PET-OMat-S (machine-learned potential) predicts that C1 Sc8 Si5 (I4̄) (remark: doubtful: the cell and its end members may not have kept one structure) has a mixing energy relative to Sc₄C₃ and Sc₄Si₃ in the I4̄3d structure of 67.55 meV per atom.